According to DFT-r2SCAN, BaSrPdSi3 (space group Fmmm) (remark: metallic, and in good metals electrons carry most of the heat) has a Pugh's ductility index (B/G) of 1.68, a longitudinal wave velocity of 5.01 km/s, a speed of sound (transverse waves) of 2.89 km/s, an average sound velocity of 3.20 km/s, a Debye temperature θ_D of 328 K and a κ_L,min of 0.71 W/mK.